Calculated properties

Crystal & Symmetry & System & Theory & Lowest zone-center optical phonon frequency (negative if imaginary) [1/cm] \\
\hline
BaCa4Cd & P4/mmm & +1.5% biaxial strain in the (001) plane & HSEsol & 41.58 \\